Computed values

At the HSE06 ΔSCF on r2SCAN+rVV10 geometries level, a surface Al atom (bonded to 5 O; 1.8 Å below the surface's top heavy atom; one of 5 alike) of α-Al$_{2}$O$_{3}$ with a hydroxylated (1-102) facet carrying terminal OH at 4.1 nm⁻² and bridged OH at 4.1 nm⁻² shows a core-level Al 2p3/2 binding-energy shift (relative to the substrate's own line) of 0.52 eV.